Task: estimate the HSE06 result for missing As atom near the interface of an Al₂O₃ film on In₀.₅Ga₀.₅As(110) (3.1 Å into the In0.5Ga0.5As from interface 1, the upper (110) face of In0.5Ga0.5As against Al2O3, at a site bonded to 2 Ga + 2 In) (remark: one site in one model; one charge is only metastable; not converged with the cell's size; this method missed its lab check; includes rebonding).
Answer: position of the vertical +2 → +1 level above the top of the valence band of In₀.₅Ga₀.₅As 0.36 eV, lattice relaxation energy following the vertical +2 → +1 transition 0.68 eV and configuration coordinate displacement ΔQ for the +2/+1 transition 30.0 amu^½ Å